| Compound | System | Method | Remark | ΔZPE‡ relative to the adsorbed pre-reaction complex [eV] | ΔZPE (separated reactants → transition state) [eV] | Vibrational zero-point contribution to the adsorption energy ΔE_ads in the pre-reaction complex [eV] | Change in zero-point energy from isolated reactants to isolated products [eV] |
|---|---|---|---|---|---|---|---|
| low-cristobalite SiO2(101) carrying 4.9 single (Q³) SiOH groups per 100 Å² | reaction Y-O-H* + SiH3(NiPr2) → Y-O-SiH3* + HNiPr2 (next cycle's ligand exchange; following O-H* + YCp3 → O-Y(C5H5)2* + CpH and then O-Y(C5H5)2* + H2O → O-Y(C5H5)(OH)* + CpH and then O-Y(C5H5)(OH)* + H2O → O-Y(OH)2* + CpH; the grafted Y is bonded to three O and one OH of the surface), simulation box cross-sectional area: 1.63 nm2 | r2SCAN+rVV10 | a surface group had already gained or lost an atom, unlike in the equation; the reference surface relaxed to a lower form; the starting fragment isn't quite the equation's | -0.11 | -0.03 | 0.07 | 0.06 |